Compound	System	Theory	Remark	Result
hydroxyl-terminated α-Al2O3(0001), 15.3 bridging OH per nm²	reaction O-H* + (O)2AlEt* → (O)3Al* + C2H6 (later ligand exchange; following O-H* + AlEt3 → O-AlEt2* + C2H6 and then O-H* + O-AlEt2* → (O)2AlEt* + C2H6; the grafted Al is bonded to two O and one OH of the surface), in-plane supercell area 1.37 nm²	transition-state theory on r2SCAN+rVV10	this method missed its lab check on barriers	log10 of the rate constant of crossing the barrier in s⁻¹ (100 °C) 0.1; log10 of the rate constant of crossing the barrier in s⁻¹ (200 °C) 2.8; log10 of the rate constant of crossing the barrier in s⁻¹ (300 °C) 4.5; log10 of the rate constant of crossing the barrier in s⁻¹ (400 °C) 5.8
α-cristobalite SiO2(101) surface with a single-silanol density of 4.9 nm⁻²	reaction O-Sb(OEt)2* + H2S → O-Sb(OEt)(SH)* + EtOH (co-reactant's ligand exchange; following O-H* + Sb(OEt)3 → O-Sb(OEt)2* + EtOH; the grafted Sb is bonded to one O of the surface), in-plane supercell area 1.63 nm²	transition-state theory on ωB97M-V//r2SCAN+rVV10	r2SCAN+rVV10 missed its lab check on barriers	log10 of the rate constant of crossing the barrier in s⁻¹ (from the adsorbed state, 300 °C) 6.8; log10 of the rate constant of crossing the barrier in s⁻¹ (from the adsorbed state, 400 °C) 7.4
bare Si0.5Ge0.5(100) with buckled dimers (p(2×2))	etch step CH3Cl(g) → CH3 (on 1 Ge) + Cl (on 1 Si) (CH3Cl breaking its C-Cl bond), A_cell = 1.22 nm²	transition-state theory on r2SCAN+rVV10	not checked against measurements; one random arrangement of the alloy	log10 of the rate constant of crossing the barrier in s⁻¹ (from the adsorbed state, 25 °C) 9.6; log10 of the rate constant of crossing the barrier in s⁻¹ (from the adsorbed state, 250 °C) 10.8; log10 of the rate constant of crossing the barrier in s⁻¹ (from the adsorbed state, 600 °C) 11.6
β-Si3N4(0001) with respective NH2 and NH surface densities of 6.0 and 6.0 nm⁻²	reaction Ta-N-H* + TaCl5 → Ta-N-TaCl4* + HCl (next cycle's ligand exchange; following N-H* + TaCl5 → N-TaCl4* + HCl and then N-TaCl4* + NH3 → N-TaCl3(NH2)* + HCl and then N-TaCl3(NH2)* + NH3 → N-TaCl2(NH2)2* + HCl and then N-TaCl2(NH2)2* + NH3 → N-TaCl(NH2)3* + HCl and then N-TaCl(NH2)3* + NH3 → N-Ta(NH2)4* + HCl; the grafted Ta is bonded to one NH of the surface), A_cell = 1.50 nm²	transition-state theory on r2SCAN+rVV10	this method missed its lab check on barriers; a lower path may exist; the products lie above the transition state; the saddle may be that of another motion	log10 of the rate constant of crossing the barrier in s⁻¹ (from the adsorbed state, 100 °C) 5.3; log10 of the rate constant of crossing the barrier in s⁻¹ (from the adsorbed state, 200 °C) 7.0; log10 of the rate constant of crossing the barrier in s⁻¹ (from the adsorbed state, 300 °C) 8.2; log10 of the rate constant of crossing the barrier in s⁻¹ (from the adsorbed state, 400 °C) 9.0
clean GaN(10-10)	reaction NH3 → NH2* + H* (dissociative adsorption), in-plane supercell area 0.99 nm²	transition-state theory on RPBE//r2SCAN+rVV10	r2SCAN+rVV10 missed its lab check on barriers	log10 of the rate constant of crossing the barrier in s⁻¹ (from the adsorbed state, 100 °C) 11.6; log10 of the rate constant of crossing the barrier in s⁻¹ (from the adsorbed state, 200 °C) 11.9; log10 of the rate constant of crossing the barrier in s⁻¹ (from the adsorbed state, 300 °C) 12.0; log10 of the rate constant of crossing the barrier in s⁻¹ (from the adsorbed state, 400 °C) 12.1
clean InAs(001)-(2×4)β2	reaction PH2C(CH3)3(g) → PHC(CH3)3* + H* (dissociative adsorption) at the two atoms of one dimer (bare As and bare As), top dimer, 2.96 nm² surface cell	transition-state theory on rev-vdW-DF2//r2SCAN+rVV10	r2SCAN+rVV10 missed its lab check on barriers; the adsorbed state is at another site	log10 of the rate constant of crossing the barrier in s⁻¹ (from the adsorbed state, 400 °C) 1.4; log10 of the rate constant of crossing the barrier in s⁻¹ (from the adsorbed state, 550 °C) 3.6; log10 of the rate constant of crossing the barrier in s⁻¹ (from the adsorbed state, 700 °C) 5.1
Ge(111), with one H on each top Ge atom	etch step (*Ge)GeF3 + HF(g) + HF(g) → *GeH + GeF4(g) + HF(g) (HF breaking the last Ge-Ge back bond, with a second HF as the proton's relay; once the site has reacted with 2 HF), 1.25 nm² cell	transition-state theory on HSE06-D3(BJ)//r2SCAN+rVV10	r2SCAN+rVV10 missed its lab check on barriers; other bonds change too	log10 of the rate constant of crossing the barrier in s⁻¹ (from the adsorbed state, 25 °C) -26.1; log10 of the rate constant of crossing the barrier in s⁻¹ (from the adsorbed state, 250 °C) -10.1; log10 of the rate constant of crossing the barrier in s⁻¹ (from the adsorbed state, 600 °C) -1.7
Si(100)-(2×1) with a monolayer of hydrogen (one H on every dimerized Si)	reaction Si-H* + AlMe3 → Si-Me* + AlHMe2 (ligand's swap with surface hydrogen), A_cell = 1.18 nm²	transition-state theory on HSE06-D3(BJ)//r2SCAN+rVV10	not checked against measurements	log10 of the rate constant of crossing the barrier in s⁻¹ (from the adsorbed state, 300 °C) 3.4; log10 of the rate constant of crossing the barrier in s⁻¹ (from the adsorbed state, 400 °C) 4.6
fluorinated β-phase Ga2O3(010) with 11.6 F per square nanometre	ligand transfer F* + B(CH3)3 → CH3* + BF(CH3)2, which hands CH3 to a top Ga atom (originally bonded to 3 F and 2 O), 1.37 nm² slab cell	transition-state theory on rev-vdW-DF2//r2SCAN+rVV10	r2SCAN+rVV10 missed its lab check on barriers; the surface is metastable, as it has a lower form	log10 of the rate constant of crossing the barrier in s⁻¹ (from the adsorbed state, 150 °C) 7.9; log10 of the rate constant of crossing the barrier in s⁻¹ (from the adsorbed state, 250 °C) 8.8; log10 of the rate constant of crossing the barrier in s⁻¹ (from the adsorbed state, 350 °C) 9.3
AlN (10-10) surface, otherwise clean	reaction Ga(CH3)2* + H* → GaCH3* + CH4(g) (elimination from an adsorbed fragment; the group's CH3 leaves with the other site's H) at two bonded surface atoms (Al-H and N-Ga(CH3)2), in-plane supercell area 1.23 nm²	transition-state theory on ωB97M-V//r2SCAN+rVV10	not checked against measurements; the forward barrier counts from a state in which a bond has already changed; the surface rearranged as it relaxed	log10 of the rate constant of crossing the barrier in s⁻¹ (from an intermediate, 1100 °C) 6.9; log10 of the rate constant of crossing the barrier in s⁻¹ (from an intermediate, 1350 °C) 7.9; log10 of the rate constant of crossing the barrier in s⁻¹ (from an intermediate, 1600 °C) 8.7